DFT results

We ran a learned potential, in random cells that it relaxed and DFT didn't on TiTa$_{4}$W$_{3}$ (Pmmm, No. 47) (pair: Ti W) and found that its E$_{ord}$ (MLIP energies, cells relaxed with the MLIP and not DFT) is -1 meV per atom.
When Pt$_{2}$ZnGa (P4/mmm, No. 123) (pair: Ga Zn) is calculated with a learned potential, in random cells that it relaxed and DFT didn't, the E$_{ord}$ (MLIP energies, cells relaxed with the MLIP and not DFT) is 10 meV per atom.